{"formula": "Fe2P-type BaI2", "xc": "r2SCAN+rVV10", "E_form [eV per atom]": -2.10, "measured": "BaI2 (Pnma): formation enthalpy = -602 kJ/mol (298 K)"}
{"formula": "ReAlSi", "sg": "Imm2", "xc": "hybrid DFT (HSE06)", "theoretical energy band gap [eV]": 0.92}